Computed values

PBEsol gives the neutral O self-interstitial in CuO (P4<sub>2</sub>/mmc, tetragonal) (supercell of 32 atoms) a maximum displacement of a host atom from its unrelaxed position of 0.688 Å.

PBE predicts that the neutral Se self-interstitial in rhombohedral Cr<sub>2</sub>Se<sub>3</sub> (R-3, rhombohedral) (supercell of 30 atoms) has a maximum displacement of a host atom from its unrelaxed position of 0.700 Å.